Computed values

We ran harmonic transition-state theory on RPBE//rev-vdW-DF2 on CH2ICHO(ads) → CH2ICH(ads) + O(ads) on the Ru(0001) surface (remark: further bonds break past the saddle) and found that its decadic logarithm of the forward rate coefficient in s⁻¹ at 200 °C is 0.9, its decadic logarithm of the forward rate coefficient in s⁻¹ at 300 °C is 3.1, its decadic logarithm of the forward rate coefficient in s⁻¹ at 400 °C is 4.7, its log10(k_rev/s⁻¹) at 300 °C, per site at unit coverages is -5.7 and its log10 of the fraction of gas-phase collisions with the surface that lead to reaction at 300 °C is -10.3.